Computed values

Compound	Space group	Method	Result
O4RhTa	P-42_1m, No. 113	derived from perturbation theory for the dielectric response (r2SCAN)	maximum refractive index n over all polarization directions 2.80; largest principal value of Z*(Ta) 8.60 e
silver metavanadate	R3c, No. 161	derived from perturbation theory for the dielectric response (r2SCAN)	maximum refractive index n over all polarization directions 2.85; largest principal value of Z*(V) 7.02 e
scandium(III) chloride	R-3, No. 148	derived from perturbation theory for the dielectric response (r2SCAN)	maximum refractive index n over all polarization directions 1.86; largest principal value of Z*(Sc) 3.91 e
FO7Ta3	Cmmm, No. 65	derived from perturbation theory for the dielectric response (r2SCAN)	maximum refractive index n over all polarization directions 2.52; largest principal value of Z*(Ta) 9.86 e
Pb2Se4Si	Pnma, No. 62	derived from perturbation theory for the dielectric response (r2SCAN)	maximum refractive index n over all polarization directions 3.15; mean Born effective charge Z* of lead 3.91 e
Cs6PtTe2	P-62m, No. 189	derived from perturbation theory for the dielectric response (r2SCAN)	maximum refractive index n over all polarization directions 2.10; mean Born effective charge Z* of platinum -2.04 e
PbSiTe4Tl2	I-42m, No. 121	derived from perturbation theory for the dielectric response (r2SCAN)	maximum refractive index n over all polarization directions 3.69; mean Born effective charge Z* of thallium 2.38 e
B-vanadia	C2/c, No. 15	derived from perturbation theory for the dielectric response (r2SCAN)	maximum refractive index n over all polarization directions 3.26; largest principal value of Z*(V) 8.95 e